DFT results

## SiC (polytype 4H, dopant Al, dopant concentration 10^17.9/cm³, growth temp. 2200 °C, anion share 0.8)
VASP (PBEsol with hybrid band edges) results
log₁₀ of the hole density in cm⁻³: 15.76
log₁₀(solubility/cm⁻³): 20.33
supersaturation (μ − μ_sat): -1.77 eV

## WS2 doped to 10^20.3 cm⁻³ with niobium and grown at 1100 °C with the anion chemical potential a fraction 1 of the way from the anion-poor to the anion-rich limit
Our DFT code (r²SCAN) results
log₁₀ of the hole density in cm⁻³: 20.30
supersaturation (μ − μ_sat): -0.270 eV

## ZnTe doped to 10^18.02 cm⁻³ with lithium and grown at 550 °C with the anion chemical potential a fraction 1 of the way from the anion-poor to the anion-rich limit
VASP (PBEsol) results
log₁₀ of the hole density in cm⁻³: 18.32
acceptor binding energy: 0.0447 eV
supersaturation (μ − μ_sat): -0.586 eV